| crystal | symmetry | case | method | mean phonon thermal conductivity κph at 300 K and 50 nm grain size from the Boltzmann transport equation with a machine-learned interatomic potential [W/mK] |
|---|---|---|---|---|
| Pt2ZrO6 | P-31m | temperature: 300, grain: 50 | Boltzmann equation in PET-MAD, on a structure that the potential relaxed and DFT didn't | 10.67 |
| In2MnO4 | No. 227 | temperature: 300, grain: 50 | Boltzmann equation in PET-OMat, on a structure that the potential relaxed and DFT didn't | 5.18 |